Simulation summary

Q: What does PET-OMat-S+D3(BJ) (machine-learned potential) give for AlB₂P₂As (Imm2, orthorhombic)?
A: The modulus of rigidity (Hill average) is 79.41 GPa and the Young's modulus E in the Hill approximation is 194.6 GPa.

Task: estimate the SevenNet-l3i5 (machine-learned potential) result for LaSiGeTaO8 (I-4m2).
Answer: modulus of rigidity (Hill average) 30.91 GPa, Young's modulus E in the Hill approximation 86.83 GPa, elastic stiffness coefficient c11 241.5 GPa, elastic stiffness coefficient c12 55.74 GPa, elastic stiffness coefficient c13 106.0 GPa and elastic stiffness coefficient c33 417.0 GPa

Task: estimate the PET-MAD-S 1.6 (machine-learned potential) result for Al₂InP₂As (P3m1, trigonal).
Answer: modulus of rigidity (Hill average) 37.47 GPa, Young's modulus E in the Hill approximation 95.30 GPa, elastic stiffness coefficient c11 126.6 GPa, elastic stiffness coefficient c12 44.87 GPa, elastic stiffness coefficient c13 36.30 GPa and elastic stiffness coefficient c33 138.2 GPa

Q: What does PET-OMAD-S (machine-learned potential) give for WMoSi4 (C2/m)?
A: The modulus of rigidity (Hill average) is 163.6 GPa and the Young's modulus E in the Hill approximation is 389.0 GPa.